Simulation summary

- H/Rh(100) (fcc) with one H adatom per cell, surface unit cell of area 116 Å²: r2SCAN + Boltzmann transport (remark: this method missed its lab check) 1 − p, with p the Fuchs specularity parameter (0 for specular reflection) 0.448, slope of film resistivity versus inverse thickness per surface, thick-film limit 2.99 μΩ cm nm, diffuse electron scattering cross section per defect 4.5 Å², ρt (defective) − ρt (clean), scaled to an areal defect density of 1 nm⁻² 0.30 μΩ cm nm
- vapor-phase ligand metathesis of MoO₂I₂ with Zn(C₂H₅)₂ giving MoO₂(C₂H₅)I and Zn(C₂H₅)I: PBE0-D3(BJ)//ωB97X-D3(BJ) (remark: not checked against measurements) molar reaction enthalpy ΔrH at T = 298 K -66.9 kJ/mol
- gas-phase dissociative ionization e⁻ + InCl2(dmae) → InCl2⁺ + dmae + 2 e⁻, dmae: 2-dimethylaminoethoxo: ωB97M-V//ωB97X-D3(BJ) (remark: not checked against measurements) 0 K thermochemical limit for the reaction 12.11 eV
- V_O filled by two H in low-density amorphous InGaZnO₄ (mass density 5.24 g/cm³), averaged over sites: HSE06 + transition-state theory with r2SCAN prefactors (remark: a learned potential made the glass; not checked against measurements) decimal logarithm of the per-second rate of the lowest-barrier step from two metal-bonded H to H₂ at 100 °C, charge 0 -4.9, decimal logarithm of the per-second rate of the lowest-barrier step from two metal-bonded H to H₂ at 250 °C, charge 0 0.2, decimal logarithm of the per-second rate of the lowest-barrier step from two metal-bonded H to H₂ at 400 °C, charge 0 3.1
- gaseous Al(CH3CH(CH2)CH3)2Br, partial pressure 10 Pa in 100 Pa of N₂: unimolecular rate theory on ωB97M-V//PBE0-D3(BJ) (remark: this method missed its lab check on main-group rates) log10 of the summed rate of all one-step unimolecular decomposition pathways in s⁻¹ at 100 °C -3.3, log10 of the summed rate of all one-step unimolecular decomposition pathways in s⁻¹ at 200 °C 0.2, log10 of the summed rate of all one-step unimolecular decomposition pathways in s⁻¹ at 300 °C 2.4, log10 of the summed rate of all one-step unimolecular decomposition pathways in s⁻¹ at 400 °C 4.0, temperature for a total one-step unimolecular decomposition rate of 0.01 s⁻¹ 130 °C
- vapor-phase ligand metathesis of GeCl₄ with BH₃ giving GeHCl₃ and BH₂Cl: PW6B95-D3(BJ)//ωB97X-D3(BJ) (remark: not checked against measurements) molar reaction enthalpy ΔrH at T = 298 K -42.9 kJ/mol
- N on O's site in amorphous In-Ga-Zn oxide (In:Ga:Zn = 1:1:2), charge -1, as a nitride ion, with N bonded to Ga at 1.88 Å, Zn at 1.89 Å, Zn at 1.94 Å, In at 2.11 Å: DFT (r2SCAN) (remark: a learned potential made the glass) highest harmonic frequency from a partial Hessian of the defect atoms only 759 cm-1, Bader charge of that N -1.56 e
- two-atom system of uncharged V and Ta in free space, lowest electronic state found, relative to the separated-atom limit: scalar-relativistic MP2 (remark: not checked against measurements; lacks spin-orbit coupling, which matters here; less sure, as one determinant describes the pair poorly; far from CCSD(T), as second order isn't enough) interaction potential at an internuclear distance of 1.5 Å -1.782 eV, interaction potential at an internuclear distance of 1.8 Å -5.300 eV
- initially bare GaN(101̄0) surface at HF coverage of 3.0 nm⁻², removal of one surface atom as NH3(g), surface unit cell of 0.99 nm²: HSE06//r2SCAN+rVV10 (remark: not checked against measurements; an upper bound) energy required for removal at the least strongly held site found, any ligands being taken from the surface 5.84 eV
- H at an interstitial site in amorphous In-Ga oxide (In:Ga = 2:1 at. ratio), structure 2, 180 atoms per cell: DFT (r2SCAN) (remark: a learned potential made the glass; not checked against measurements) average site energy over all O sites, referenced to the lowest-energy configuration found, q = +1 0.76 eV, σE over all O sites, q = +1 0.38 eV
- gas-phase reaction Al(N(CH3)2)2(MeCp) → AlH(N(CH3)2)2 + cyclo[C(CH2)CHCHCHCH]: RPBE//PBE0-D3(BJ) (remark: not checked against measurements) enthalpy change for the reaction at 298 K 100.6 kJ/mol
- w-AlN with mutually compensating cation and nitrogen vacancies (4.17% and 4.17% of the respective sublattices), no applied stress or strain, modeled with an Al₄₆N₄₆ cell: hybrid DFT (HSE06) (remark: the same calculation in r2SCAN+rVV10 missed its lab check) thickness-extensional coupling factor squared, k_t² 7.9 %
- clean (0001) facet of Ru, reaction HfCp(NMe2)3 → C11H22HfN3* + H* (by C-H scission; HfCp(NMe2)3 = (cyclopentadienyl)tris(dimethylamido)hafnium) at a full inhibitor layer of aniline (bound by aniline → C6H6N* + ½ H2; 1.9 per nm²), less one molecule per cell,, 1.57 nm² surface unit cell: r2SCAN+rVV10 (remark: not checked against measurements) saddle-point energy relative to the isolated reactants -2.09 eV, reaction barrier from the adsorbed state 0.47 eV, inhibitor-induced shift in transition-state energy (inhibited minus uninhibited surface, each at its best site) 0.96 eV, E(adsorbed products) − E(separated reactants) -3.21 eV
- amorphous SiO2 with 4.1 OH per nm², reaction O-H* + Mo(PhEt)2 → O-Mo(PhEt)(PhEt·H)* (Mo(PhEt)2 = bis(ethylbenzene)molybdenum) at a full inhibitor layer of butylphosphonic acid (bound by BuPO3H2 + OH* → PC4H10O3* + H2O; 3.4 per nm²), less one molecule per cell,, 1.45 nm² cell, gas at 10 Pa: transition-state theory on HSE06-D3(BJ)//r2SCAN+rVV10 (remark: not checked against measurements; a spectator ligand has slipped on or left its metal; an unconfirmed saddle; one patch of a glass that a learned potential made; the slab has a lower form; with estimated vibrations) log10(r_net / s⁻¹) per site at 150 °C, competing reactions neglected -30.3, log10(r_net / s⁻¹) per site at 250 °C, competing reactions neglected -24.9, log10(r_net / s⁻¹) per site at 350 °C, competing reactions neglected -21.2
- two-atom system of uncharged Y and Bi in free space, unrestricted formalism, lowest electronic state obtained: scalar-relativistic Hartree-Fock (remark: unlike r2SCAN's) net number of unpaired spins at a separation of 0.35 Å 2, net number of unpaired spins at a separation of 0.4 Å 4, net number of unpaired spins at a separation of 1.8 Å 2
- two-atom system of uncharged S and Ge in free space, classical trajectories on the repulsive branch of the lowest potential curve found, at the stated c.m. energy: scalar-relativistic LDA (remark: not checked against measurements) MTCS at 100 eV 3.31 Å², MTCS at 300 eV 1.94 Å², MTCS at 1000 eV 1.00 Å², MTCS at 3000 eV 0.474 Å²
- YAG (Y₃Al₅O₁₂), substitutional La on the Al site (LaAl), 16a site, 6-fold coordinated by O, average neighbour distance 1.92 Å, with elemental reservoirs: r2SCAN with HSE06 band edges (remark: not converged with the cell's size; not checked against measurements) E_form (EF at midgap) 2.01 eV, favoured charge state with the Fermi energy at the middle of the band gap 0.00 e
- AuAl (P21/m), Au on Al's site, site of multiplicity 2 and symmetry m, lowest such form found, cell with β = 92°: RPBE + dilute-defect thermodynamics with r2SCAN vibrations (remark: not checked against measurements) log10 of the equilibrium defect concentration per lattice site at 400 °C in the stoichiometric crystal -7.3, log10 of the equilibrium defect concentration per lattice site at 400 °C with 0.2 at.% excess Al -9.8, log10 of the equilibrium defect concentration per lattice site at 400 °C with 0.2 at.% excess Au -3.2
- amorphous Al₂O₃ surface bearing 7.2 OH groups per nm², reaction O-H* + Mo(NtBu)2(NMe2)2 → O-Mo(NtBu)(NHtBu)(NMe2)2* (Mo(NtBu)2(NMe2)2 = bis(tert-butylimido)bis(dimethylamido)molybdenum), 2.22 nm² surface unit cell: optB88-vdW//r2SCAN+rVV10 (remark: not checked against measurements; one patch of a glass that a learned potential made; the product is barely a minimum; the slab has a lower form) E(adsorbed products) − E(separated reactants) -1.76 eV
- reaction Ta((CH3)3CN)(NH)* → Ta((CH3)3CNH)N* on N-terminated ε-TaN(10-11): optB88-vdW//rev-vdW-DF2 (remark: this method puts whole depositions too far uphill) ΔE_rxn (species adsorbed separately) 0.16 eV
- wurtzite-type GaN with boron substituted on 8.33% of the cation sites, (0001)-oriented film at +1% biaxial strain, single Ga₄₄B₄N₄₈ special quasirandom structure: r2SCAN+rVV10 effective coordination of Ga atoms 4.0, mean interatomic distance from Ga to its bonded neighbors 1.948 Å, effective coordination of B atoms 4.0, mean interatomic distance from B to its bonded neighbors 1.659 Å, effective coordination of N atoms 3.7, mean interatomic distance from N to its bonded neighbors 1.899 Å
- pseudomorphic Cu/Co(0001): r2SCAN+rVV10 ε = (a∥ − a0)/a0, with a0 from the film's own fcc (111) -2.1 %
- amorphous-phase Ga₂O₃, reaction Ga-O + H2O → Ga-OH + H-O of one molecule with one Ga-O bond, for cleavage of one 1.89 Å bond selected for a low transition-state energy, where the attacked Ga has 5 O neighbors and the departing O has 3 Ga neighbors, with angles of 103° and 118° to the bond at that O: r2SCAN on r2SCAN+rVV10 geometries (remark: barely checked against measurements; a learned potential made the glass; probably about 0.2 eV too low, to judge by coupled cluster on molecules; the search is unsure in glasses with a metal) saddle-point energy (isolated molecule + pristine glass taken as zero) -0.39 eV
- solid-to-gas conversion of 1/4 Ta₄Cl₁₆F₄ into TaCl₄F, molecular crystal, space group I4̄, Z = 1 in the primitive cell: rev-vdW-DF2 (remark: this method missed its lab check on differences between like compounds) vibrational zero-point energy of the vapour relative to the solid -2.2 kJ/mol